Task: estimate the rev-vdW-DF2//r²SCAN+rVV10 result for the reaction GeH4(g) + H* → GeH3* + H2(g) (exchange with a surface group; the molecule's Ge atom gives one of its own H atoms to the leaving group, and takes the surface's) at a surface Sn atom next to Ge on H/Ge(001)-(2×1) (2.56 nm² cell) (remark: not checked against measurements; the path's product lies well above the lowest).
Answer: energy of the separated products relative to the separated reactants 0.35 eV, energy of the adsorbed products relative to the separated reactants, before desorption 0.31 eV and ΔE_des of the gaseous product 0.04 eV

Task: estimate the r²SCAN+rVV10//rev-vdW-DF2 result for CH3N* → CH3* + N* on D0₂₃-ZrAl3(110), Al-terminated (remark: not checked against measurements).
Answer: surface reaction energy ΔE, each adsorbate in its own cell -0.23 eV

Q: What does RPBE on rescaled r²SCAN geometries give for a free-standing 3.07 nm thick (111) film of Al3Sc (scandium trialuminide) [Pm-3m] (13 atomic layers, with 3.5 F atoms/nm² adsorbed in an ordered layer on the top face, 300 K, current along [1-21]) (remark: not checked against measurements)?
A: The ballistic conductance per width G/W at -0.2 eV relative to the Fermi level is 14.7 G₀/nm, the ballistic conductance per width G/W at -0.1 eV relative to the Fermi level is 13.4 G₀/nm, the ballistic conductance per width G/W at +0.1 eV relative to the Fermi level is 14.0 G₀/nm and the ballistic conductance per width G/W at +0.2 eV relative to the Fermi level is 13.4 G₀/nm.

Q: What does r²SCAN+rVV10 give for a C atom (bonded to 3 H and N; C-N 1.44 Å; one of 7 alike) of intact adsorbed Sn(NMe2)4 on bare cubic TaN(100), distorted (coverage 0.65 per nm²) (remark: the thin slab distorts; the surface is metastable, as it has a lower form; at best metastable, as a reacted form is lower)?
A: The d_min(C–H) is 1.09 Å, the C-H bond length (max) is 1.12 Å and the height h above the top non-H atom of the adsorbate-free slab is 2.7 Å.

Task: estimate the PBEsol on HSE06 geometries result for a silicon–magnesium defect pair (Si_Al–Mg_Al) in theta-aluminum oxide (charge +1, spin 1/2, on the Al site with 4 O at a mean 1.77 Å and the Al site with 6 O at a mean 1.93 Å, about C1 symmetry, nucleus: Al with 6 O at 1.87 to 1.96 Å, 1.96 Å from the atom with the most spin) (remark: HSE06, which gave the structure, may spread the hole too far; the isotropic part lacks core polarization).
Answer: a_iso(²⁷Al) -10.5 MHz and b(²⁷Al) = (A∥ − A_iso)/2 0.49 MHz

Q: What does PBEsol on HSE06 geometries give for a magnesium–gallium defect pair (Mg_Si–Ga_Si) in α-quartz silicon dioxide [P3_221] (charge 0, spin 1/2, about C1 symmetry, nucleus: Si with 4 O at 1.60 to 1.62 Å, 3.58 Å from the atom with the most spin)?
A: The Voronoi spin population of the atom is 0.000 electrons.

Q: What does r²SCAN+rVV10 on rev-vdW-DF2 geometries give for an ordered monolayer of the aminosilane C10H17NSi (O-H* + R-SiMe2(NMe2) → O-SiMe2R* + HNMe2, R = phenyl) on 4H-SiC(0001), with one OH on each top Si atom (remark: not checked against measurements; on the hexagonally stacked one of this polytype's two terraces; a small difference, which magnifies errors; at one density or more, the reference surface relaxed to a lower form)?
A: The differential reaction energy per molecule from 2.04 to 2.44 molecules/nm² (negative = favorable) is 2.5 eV.

Q: What does PBE0-D3(BJ)//ωB97X-D3(BJ) give for the reactant complex of the gas-phase oxidative addition MoI4 + H2O → MoH(OH)I4 (triplet) (remark: not checked against measurements)?
A: The ΔH(298 K) relative to separated reactants is -45.3 kJ mol⁻¹.

Task: estimate the HSE06 result for a vacancy–tellurium defect pair (V_As–Te_As) in zinc-blende aluminum arsenide [F-43m] (in its lowest form at each charge) (remark: the pair may not be bound; not checked against measurements).
Answer: (+2/0) charge transition level above the VBM at -1.5% hydrostatic volume change 0.856 eV, (+2/0) charge transition level above the VBM at +1.5% hydrostatic volume change 0.976 eV, (+2/0) transition level above the valence band maximum under -2% biaxial (001) in-plane strain, for the lowest-energy orientation 0.627 eV, (+2/0) transition level above the valence band maximum under +2% biaxial (001) in-plane strain, for the lowest-energy orientation 0.826 eV, defect level E(+2/0) − Ev in the most stable orientation, uniaxially stressed along [110] to -1% strain 0.818 eV and defect level E(+2/0) − Ev in the most stable orientation, uniaxially stressed along [110] to +1% strain 0.890 eV

Task: estimate the PBEsol on HSE06 geometries result for a lithium–boron defect pair (Li_Ga–B_Ga) in wurtzite gallium(III) nitride [P6_3mc] (charge -1, spin 1/2, about C1 symmetry, nucleus: N with 1 B at 1.61 Å and 2 Ga at 2.01 to 2.02 Å, with the most spin).
Answer: isotropic hyperfine parameter A_iso of ¹⁴N 20.1 MHz, axial part b of the ¹⁴N hyperfine interaction (A∥ = a_iso + 2b) 28.6 MHz, ¹⁴N nuclear quadrupole coupling constant 2.31 MHz and Voronoi spin population of the atom 0.615 electrons

Q: What does r²SCAN ΔSCF on r²SCAN+rVV10 geometries give for an N atom (in C8H24N4Ta; bonded to 2 C and Ta; accepting an H bond from O; one of 4 alike) of the adsorbed product of the step O-H* + Ta(NMe2)5 → O-Ta(NMe2)4* + HNMe2 on hydroxyl-terminated hexagonal La2O3(0001) with a surface OH density of 10.0 nm⁻² (coverage 0.83 per nm²) (remark: not checked against measurements; one of several forms of this termination; the surface is metastable, as it has a lower form; the product may have lower forms; a little less sure, as it converged slowly)?
A: The nitrogen 1s core-level binding-energy shift relative to N bonded to 2 C and Ta in gaseous Ta[N(CH3)2]5, mean of 5 atoms of this kind is -1.63 eV and the core-hole screening contribution to the nitrogen 1s shift relative to N bonded to 2 C and Ta in gaseous Ta(NMe2)5, mean of 5 such atoms is -0.82 eV.

Q: What does optB88-vdW//rev-vdW-DF2 give for the reaction HCOOH* → HCO* + OH* on Ru(10-15) precovered with 2.2 tmm per nm² (1.35 nm² cell, tmm: trimethylenemethane) (remark: the same calculation in rev-vdW-DF2 missed its lab check on clean surfaces' barriers; the layer has a lower arrangement that the search missed; counts from the reactant's rearranged layer; the search may have missed a lower arrangement of the layer)?
A: The transition-state destabilisation relative to the clean surface, both energies referenced to the gas (positive = less stable) is 0.05 eV.

Q: What does HSE06 on r²SCAN+rVV10 geometries give for Pca2₁ HfO2 with 6.25% Mg on cation sites, compensated by vacancies on 3.12% of O sites ((111) film at +2% biaxial strain, one quasi-random Hf30Mg2O62 cell, uniform polarization reversal with the polar and spacer layers swapping roles) (remark: another path to the same state is lower)?
A: The calculated electronic band gap (at the transition state) is 5.5 eV.

Task: estimate the DD-PBE0 on HSE06 geometries result for a zinc–yttrium defect pair (Zn_Al–Y_Al) in w-aluminum nitride (charge +1, spin 1, about C1 symmetry, nucleus: Al with 4 N at 1.85 to 1.88 Å, 1.87 Å from the atom with the most spin).
Answer: aluminum-27 nuclear quadrupole coupling eQV_zz/h -5.13 MHz and Voronoi spin population of the atom -0.004 electrons

Q: What does optB86b-vdW on r²SCAN geometries give for a ruthenium-on-silicon substitution (Ru_Si) in Mo3Si (trimolybdenum silicide) [Pm-3n] (rich limits set by the pure elements or spontaneous vacancies, ignoring other compounds) (remark: not checked against measurements)?
A: The solution energy of Ru under Mo-rich conditions, relative to bulk Ru is 0.49 eV and the solution energy of Ru under Si-rich conditions, relative to bulk Ru is 1.72 eV.

Q: What does r2SCAN give for interstitial beryllium (Be_i) diffusion in RuSi (ruthenium monosilicide) [Pm-3m]?
A: The Bader atomic charge of beryllium in the transition-state configuration is 1.52 e, the Be magnetic moment at the saddle point is 0 μB, the relaxation volume at the saddle point is 14.5 Å^3, the closest Be-Si contact in the saddle-point configuration is 1.97 Å and the closest Be-Ru contact in the saddle-point configuration is 2.00 Å.